{"formula": "surface reaction RuO(OH)* + H* ⟶ RuO* + H2O* on the Ru(0001) slab", "xc": "RPBE//rev-vdW-DF2", "remark": "this method puts whole depositions too far uphill", "reaction energy at infinite separation of the adsorbed species [eV]": 0.42}